{"formula": "OsBeSi", "sg": "P4/nmm", "xc": "r²SCAN", "formation energy [eV/atom]": -0.3}
{"formula": "tripotassium orthovanadate", "sg": "P213", "case": "gap: G0W0", "xc": "the Bethe-Salpeter equation (on r2SCAN's bands)", "binding energy of the lowest singlet exciton by the Bethe-Salpeter equation [eV]": 3.016, "separation of the lowest singlet from the first that isn't dark [meV]": 312, "height of the lowest singlet exciton above the lowest triplet [meV]": 318.7}